Calculated properties

PBE0@PBE predicts that a sheet of GaIn2Al3Se6 has a computed E_gap of 3.4 eV. PET-OMAD-S (machine-learned potential) predicts that a neutral v(Si) center (next to 6 Si, 4 Ti and 2 Zr) in orthorhombic Ti3ZrSi8 (#38) (36-atom supercell, referenced to the pure elements) has an E_f of 1.3 eV. vdW-DF-cx predicts that a neutral Mg(Zn) center in rhombohedral ZnMgO2 (#166) (28-atom supercell, referenced to the pure elements) (remark: doubtful: it includes the strain energy of another functional's geometry) has an E_f of -2.7 eV. HSEsol gives hexagonal WSTe (#186) a computed E_gap of 0.9 eV. DFT (PBE) predicts that the (11-20) rhombohedral TaVC2 surface (#166) (7.7 Å thick layer) has a specific surface energy of 3.2 J/m2. r2SCAN+rVV10 gives the (010) surface of TiSi (Cmmm) (4.1 Å film) a work function φ of 3.6 eV. DFT-LDA gives a neutral Sb(In) center (next to 2 P and 2 Sb) in tetragonal In4PSb3 (#115) (32-atom supercell, referenced to the pure elements) (remark: doubtful: it includes the strain energy of another functional's geometry) an E_f of 1.4 eV. HSE03 gives a sheet of BN (Fmm2) (1 layer) a conduction band minimum below the vacuum level of 1.1 eV. Experiment gives BN (cubic, F-43m) an electron affinity of -0.3 eV. PW91 gives δ-SnAu (#194) a density of electronic states g(E) within roughly 0.2 eV on either side of the Fermi level of 0.320 states/eV per atom and a mean magnitude of the group velocity on the Fermi surface of 11.43 10⁵ m/s. DFT (PBEsol) predicts that LiBaBi (P-62m) (remark: doubtful: it includes the strain energy of another functional's geometry) has a ΔE_f of -0.8 eV atom⁻¹. DFT (PBEsol) predicts that the (11-20) trigonal Al2GaAs2Sb surface (#156) (6.2 Å thick layer) has a specific surface energy of 0.7 J/m2. RPBE predicts that a sheet of WS2 has a conduction band minimum below the vacuum level of 3.9 eV. DFT (PBE) gives a (110) slab of tetragonal WP (tungsten phosphide) (#109) (6.8 Å thick layer) a work function φ of 4.2 eV. DFT (PBE) gives a neutral Ge(i) center in rhombohedral Ge3Si (#166) (32-atom supercell) a maximum atomic displacement in the host lattice of 1.486 Å. DFT-LDA gives orthorhombic AlGaIn2Sb3As (#25) a mean atomic volume of 29 Å³ per atom. r2SCAN meta-GGA gives Mo3WSi8 (Immm) a density of electronic states g(E) within roughly 0.4 eV on either side of the Fermi level of 0.098 states/eV per atom.